When Fe on Sc's site in ScAl7N8 in Cm (an ordered alloy) is calculated with r²SCAN with HSE06 band edges (remark: less sure for a partly filled d or f shell; the host's gap may be too narrow; this method missed its lab check), the (+2/+1) charge transition level above the VBM is 0.66 eV, the (+2/+1) charge transition level below the CBM is 4.69 eV, the (+1/0) charge transition level above the VBM is 1.19 eV, the (+1/0) charge transition level below the CBM is 4.16 eV, the (0/-1) charge transition level above the VBM is 3.92 eV and the (0/-1) charge transition level below the CBM is 1.43 eV.